An Ag monovacancy in monoclinic AgAuTeSe3 (P2_1/m, no. 11) (in the growth that favours it most) was studied in r2SCAN+rVV10 with HSE06 band edges, where its formation energy (charge 0, Fermi level at VBM) equals 0.66 eV and its formation energy (charge -1, Fermi level at VBM) equals 0.68 eV. A Mg-on-Li substitution in orthorhombic Li4Ca(BO3)2 (Pnnm, no. 58) (site 4g at 0.17 0.45 0, in the growth that favours it most) was studied in r2SCAN with HSE06 band edges (remark: further charges may be stable), where its formation energy (charge +1, Fermi level at VBM) equals -3.65 eV. Within r2SCAN with HSE06 band edges, a Zn-on-Mg substitution in orthorhombic Rb4Mg3H10 (Cmce, no. 64) (site 4a at 0 0 0, in equilibrium with the phases into which the crystal would decompose) is found to have a formation energy (charge +2, Fermi level at VBM) of -2.20 eV, a formation energy (charge 0, Fermi level at VBM) of 1.27 eV, a formation energy (charge -1, Fermi level at VBM) of 5.98 eV and a formation energy (charge -2, Fermi level at VBM) of 11.00 eV. A Ti-on-vanadium substitution in orthorhombic TlVO(SO4)2 (P2_12_12_1, no. 19) (in the growth that favours it most) was studied in r2SCAN with HSE06 band edges (remark: further charges may be stable), where its formation energy (charge +1, Fermi level at VBM) equals 0.14 eV, its formation energy (charge 0, Fermi level at VBM) equals 1.38 eV and its formation energy (charge -1, Fermi level at VBM) equals 2.56 eV.